Simulation summary

According to r²SCAN+rVV10, Cd1 Cl2 F2 Rb2 (I4/mmm) has an electron density of states mass of 0.49 m_e, an effective density of conduction states at 300 K of 8.5e+18 per cm³, a distance to the next conduction band of 3.05 eV, a hole mass of 4.8 m_e, a hole density of states mass of 8.5 m_e and an effective density of valence states at 300 K of 6.2e+20 per cm³.